First-principles data

Calculations on Ti3Al5 (Pmmm) with PBEsol (remark: without LO-TO splitting) yield a highest phonon wavenumber at q = 0 (without LO–TO splitting) of 359 cm⁻¹.
With r²SCAN, we obtain for Mn$_5$Hg$_3$S$_8$ (P3m1, trigonal) (remark: not the ground state; without LO-TO splitting) a highest phonon wavenumber at q = 0 (without LO–TO splitting) of 321 cm⁻¹.
With PBEsol, we obtain for Cs$_3$RbCu$_2$P$_2$ (Pm, monoclinic) ((100) biaxial strain, ε = -2.4%) (remark: without LO-TO splitting) a highest phonon wavenumber at q = 0 (without LO–TO splitting) of 349 cm⁻¹.
In experiments on PbSe (Fm-3m), the zone-centre TO phonon is 44 cm⁻¹ (NaCl type, 77 K). Calculations on rock salt lead selenide with r²SCAN (remark: without LO-TO splitting) yield a highest phonon wavenumber at q = 0 (without LO–TO splitting) of 30 cm⁻¹.
With r²SCAN, we obtain for double perovskite strontium aluminum tantalate (Fm$\bar{3}$m, cubic) (uniaxial [001] strain of +1.2%) (remark: without LO-TO splitting) a highest phonon wavenumber at q = 0 (without LO–TO splitting) of 863 cm⁻¹.
With PET-MAD-S 1.6 (machine-learned potential), we obtain for LuAgF$_4$ (P4/mmm, tetragonal) (remark: without LO-TO splitting) a highest phonon wavenumber at q = 0 (without LO–TO splitting) of 431 cm⁻¹.
Calculations on Ca2IrO3 (Immm) with r²SCAN (remark: without LO-TO splitting) yield a highest phonon wavenumber at q = 0 (without LO–TO splitting) of 838 cm⁻¹.
With rev-vdW-DF2, we obtain for LaTeCl (P6$_3$mc, hexagonal) (remark: without LO-TO splitting) a highest phonon wavenumber at q = 0 (without LO–TO splitting) of 186 cm⁻¹.
Calculations on IrRhCdGa (F$\bar{4}$3m, cubic) with PET-OMat-S (machine-learned potential) (remark: without LO-TO splitting) yield a highest phonon wavenumber at q = 0 (without LO–TO splitting) of 201 cm⁻¹.
Calculations on B2 rhodium aluminide (Pm$\bar{3}$m, cubic) with AM05 (remark: without LO-TO splitting) yield a highest phonon wavenumber at q = 0 (without LO–TO splitting) of 298 cm⁻¹.
Calculations on MgZn$_3$Hg$_2$S$_5$Se (Cm, monoclinic) with PET-MAD-S 1.6 (machine-learned potential) (remark: without LO-TO splitting) yield a highest phonon wavenumber at q = 0 (without LO–TO splitting) of 348 cm⁻¹.
With r²SCAN, we obtain for Au$_2$AgIn$_2$Sn (P$\bar{4}$m2, tetragonal) ((001) biaxial strain, ε = -1.5%) (remark: without LO-TO splitting) a highest phonon wavenumber at q = 0 (without LO–TO splitting) of 152 cm⁻¹.
With HSE06, we obtain for RhNiHg$_2$ (P4/mmm, tetragonal) (remark: without LO-TO splitting) a highest phonon wavenumber at q = 0 (without LO–TO splitting) of 196 cm⁻¹.
When unstrained C (diamond, Fd-3m) is measured, the highest zone-centre phonon is 1332 cm⁻¹ (single crystal, Raman). Calculations on rhombohedral graphite (C) (R-3m) (+2.25% shear strain between [1-100] and [11-20]) with GFN1-xTB (tight binding) (remark: without LO-TO splitting) yield a highest phonon wavenumber at q = 0 (without LO–TO splitting) of 1514 cm⁻¹.
Calculations on In$_2$BiSbTe$_4$ (P2/m, monoclinic) with LDA (remark: without LO-TO splitting) yield a highest phonon wavenumber at q = 0 (without LO–TO splitting) of 120 cm⁻¹.
Calculations on VAu$_7$ (Fm$\bar{3}$m, cubic) with r²SCAN (remark: without LO-TO splitting) yield a highest phonon wavenumber at q = 0 (without LO–TO splitting) of 173 cm⁻¹.
Calculations on PbGe5Si2 (Pmm2) with HSE06 (remark: without LO-TO splitting) yield a highest phonon wavenumber at q = 0 (without LO–TO splitting) of 402 cm⁻¹.
With PET-OMAD-S (machine-learned potential), we obtain for In$_4$AlN$_2$As$_3$ (R3m, rhombohedral) (in the Ga$_4$AlN$_2$As$_3$ lattice) (remark: without LO-TO splitting) a highest phonon wavenumber at q = 0 (without LO–TO splitting) of 618 cm⁻¹.
With Stillinger-Weber (force field), we obtain for CdZn3Se4 (P-4m2) (+1.5% biaxial strain in the (110) plane) (remark: without LO-TO splitting) a highest phonon wavenumber at q = 0 (without LO–TO splitting) of 325 cm⁻¹.
With PET-MAD-S 1.6 (machine-learned potential), we obtain for CsRbCaBrI$_3$ (Imm2, orthorhombic) (remark: without LO-TO splitting) a highest phonon wavenumber at q = 0 (without LO–TO splitting) of 217 cm⁻¹.
With rigid-ion Morse (force field), we obtain for SnGeTiO$_6$ (P312, trigonal) (remark: without LO-TO splitting) a highest phonon wavenumber at q = 0 (without LO–TO splitting) of 852 cm⁻¹.
With WC, we obtain for Cs$_2$CdSnCl$_6$ (Fm$\bar{3}$m, cubic) (remark: without LO-TO splitting) a highest phonon wavenumber at q = 0 (without LO–TO splitting) of 271 cm⁻¹.
Calculations on arsenic triselenide (P$\bar{3}$m1, trigonal) ((0001) biaxial strain, ε = +1.6%) with rev-vdW-DF2 (remark: without LO-TO splitting) yield a highest phonon wavenumber at q = 0 (without LO–TO splitting) of 238 cm⁻¹.
Calculations on In$_4$GaBP$_6$ (C222, orthorhombic) with PBEsol (remark: without LO-TO splitting) yield a highest phonon wavenumber at q = 0 (without LO–TO splitting) of 560 cm⁻¹.